{"formula": "gaseous GeCl2(NEtMe)", "case": "name: dichloro(ethylmethylamido)germanium", "xc": "ωB97M-V//ωB97X-D3(BJ)", "remark": "spin-contaminated; the ion is at best metastable", "E(cation//cation) − E(cation//neutral) [eV]": -0.94}
{"formula": "gaseous SiMe2(NiPr2)", "case": "name: (diisopropylamido)dimethylsilicon", "xc": "ωB97M-V//ωB97X-D3(BJ)", "E(cation//cation) − E(cation//neutral) [eV]": -1.05, "change in anion energy upon geometry optimization from the neutral structure [eV]": -0.78}
{"formula": "gaseous ZnMe(nPr)", "case": "name: methyl(propyl)zinc", "xc": "ωB97M-V//ωB97X-D3(BJ)", "E(cation//cation) − E(cation//neutral) [eV]": -0.51}
{"formula": "gaseous Rh(CO)(PH3)", "case": "name: carbonyl(phosphine)rhodium", "xc": "ωB97M-V//ωB97X-D3(BJ)", "remark": "a ground state's spin is unsure", "E(cation//cation) − E(cation//neutral) [eV]": -0.31}
{"formula": "gaseous SbMe2(NHMe)", "case": "name: dimethyl(methylamido)antimony", "xc": "ωB97M-V//ωB97X-D3(BJ)", "E(cation//cation) − E(cation//neutral) [eV]": -0.79}
{"formula": "gaseous Ni(CO)(PF3)", "case": "name: carbonyl(trifluorophosphine)nickel", "xc": "ωB97M-V//ωB97X-D3(BJ)", "E(cation//cation) − E(cation//neutral) [eV]": -0.71, "change in anion energy upon geometry optimization from the neutral structure [eV]": -0.22}
{"formula": "gaseous MoCl4", "case": "name: molybdenum tetrachloride", "xc": "ωB97M-V//ωB97X-D3(BJ)", "E(cation//cation) − E(cation//neutral) [eV]": -0.19, "change in anion energy upon geometry optimization from the neutral structure [eV]": -0.86}
{"formula": "gaseous WI6", "case": "name: tungsten hexaiodide", "xc": "ωB97M-V//ωB97X-D3(BJ)", "remark": "the neutral has a lower form", "energy of the optimised, rearranged cation relative to the vertically ionised molecule [eV]": -1.77, "change in anion energy upon geometry optimization from the neutral structure [eV]": -0.21}
{"formula": "gaseous WCl5(SMe)", "case": "name: pentachloro(methanethiolato)tungsten", "xc": "ωB97M-V//ωB97X-D3(BJ)", "energy of the optimised, rearranged cation relative to the vertically ionised molecule [eV]": -1.15, "change in anion energy upon geometry optimization from the neutral structure [eV]": -0.30}
{"formula": "gaseous TiO(OH)2", "case": "name: dihydroxooxotitanium", "xc": "ωB97M-V//ωB97X-D3(BJ)", "E(cation//cation) − E(cation//neutral) [eV]": -1.30, "change in anion energy upon geometry optimization from the neutral structure [eV]": -0.27}
{"formula": "gaseous InHBr2", "case": "name: dibromohydridoindium", "xc": "ωB97M-V//ωB97X-D3(BJ)", "E(cation//cation) − E(cation//neutral) [eV]": -0.76, "change in anion energy upon geometry optimization from the neutral structure [eV]": -1.28}
{"formula": "gaseous CrMe", "case": "name: methylchromium", "xc": "ωB97M-V//ωB97X-D3(BJ)", "E(cation//cation) − E(cation//neutral) [eV]": -0.04, "change in anion energy upon geometry optimization from the neutral structure [eV]": 0.00}
{"formula": "gaseous ZnO", "case": "name: zinc monoxide", "xc": "ωB97M-V//ωB97X-D3(BJ)", "remark": "spin-contaminated; not a one-electron transition, so may not be a spectrum's first strong band; the neutral has a lower form", "E(cation//cation) − E(cation//neutral) [eV]": -0.05}
{"formula": "gaseous ZnCl2(AsH3)", "case": "name: (arsine)dichlorozinc", "xc": "ωB97M-V//ωB97X-D3(BJ)", "remark": "DFT may falsely share the charge between the ion's pieces", "cation relaxation energy, E(relaxed) − E(at neutral geometry), for a cation in loosely bound fragments [eV]": -0.98}
{"formula": "gaseous As2", "case": "name: diarsenic", "xc": "ωB97M-V//ωB97X-D3(BJ)", "E(cation//cation) − E(cation//neutral) [eV]": -0.13, "change in anion energy upon geometry optimization from the neutral structure [eV]": -0.13}
{"formula": "gaseous AlCl2(OSiMe3)", "case": "name: dichloro(trimethylsiloxo)aluminium", "xc": "ωB97M-V//ωB97X-D3(BJ)", "E(cation//cation) − E(cation//neutral) [eV]": -1.00}